First-principles data

crystal	space group	case	method	result
NaAlW2O8 (sodium aluminum double tungstate)	P-3m1	-	r²SCAN+rVV10	median energy of the optical transitions 8.662 eV
AgAlO2	P63/mmc	-	DFT (r2SCAN)	median energy of the optical transitions 5.377 eV
TiLuNO2	Imma	-	TASK	median energy of the optical transitions 5.652 eV
Ba2SbAsO6	Cm	-	DFT-PBEsol	median energy of the optical transitions 4.361 eV; hole mass (harmonic mean over directions) 0.911 m_e
Ge2Bi2S5	P-3m1	ε_biax = +2.4% in the (0001) plane, all other strains zero	r²SCAN+rVV10	median energy of the optical transitions 2.948 eV; energy relative to the unstrained cell 10.11 meV/atom; mean in-plane stress, positive in tension 2.911 GPa
Mg2Hg2S3Te	Cm	-	DFT-PBEsol	median energy of the optical transitions 3.773 eV
Ge (germanium)	P43212	+3% (100) biaxial strain	DFT-PBEsol	median energy of the optical transitions 1.855 eV; energy relative to the unstrained cell 14.74 meV/atom; mean in-plane stress, positive in tension 3.658 GPa
Ga4AlP5	I-4m2	at 3 GPa	TASK	median energy of the optical transitions 5.778 eV